Task: estimate the vdW-DF-cx result for a neutral Ta vacancy (site 2 of 4) in Ta4NbCN4 (P3m1) (40-atom cell, from the pure elements) (remark: doubtful: it includes the strain energy of another functional's geometry).
Answer: energy of formation 4.11 eV

Q: What does HISS give for Ba2In4GeSn3 (P-4m2)?
A: The DOS near EF (about ±0.4 eV) is 0.273 states/eV per atom.

Task: estimate the PBE0 result for ordered In0.6Al0.2Ga0.2P0.4As0.6 (Pm) (remark: doubtful: it includes the strain energy of another functional's geometry).
Answer: formation energy referenced to the R3m phases of In3Ga2P2As3 and In3Al2P2As3 0.333 meV per atom

Q: What does r2SCAN give for a (11-20) slab of AlCoLa2O6 (R-3) (5.4 Å film)?
A: The valence band maximum below the vacuum level is 5.40 eV.

Task: estimate the PBEsol result for a (0001) slab of D019 InNi3 (6.2 Å film) (remark: doubtful).
Answer: spin polarization near the Fermi level -54.10 %

Q: What does PBEsol give for Te substituting for Br in a sheet of NbS2Br2 (1 in 12)?
A: The theoretical energy gap between occupied and unoccupied states is 0.304 eV.

Task: estimate the HSE06+D3(BJ) result for a neutral Se vacancy (site 6 of 6) in BiSb5Se6Te3 (P1) (30-atom cell, from the pure elements) (remark: doubtful: it includes the strain energy of another functional's geometry).
Answer: energy of formation 1.95 eV

Task: estimate the HSE06 result for a (11-20) slab of PtNiO3 (R-3) (10.3 Å film) (remark: not the ground state; doubtful).
Answer: conduction band minimum below the vacuum level 6.05 eV

Q: What does PBEsol give for Mo3W2Nb2 (C2/m)?
A: The ΔHf is -0.08 eV/atom.

Task: estimate the SOGGA result for Cu3PS2Se2 (Fmm2).
Answer: average volume per atom 18.1 Å^3/atom

Q: What does HSE06 give for a (100) slab of Mg2C3 (Pnnm) (7.9 Å film)?
A: The conduction band minimum below the vacuum level is 3.55 eV.

Q: What does LDA+U give for a (100) slab of dittmarite-type KH2MnPO5 (5.7 Å film) (remark: not the ground state)?
A: The magnetic moment is 0.50 μB per atom.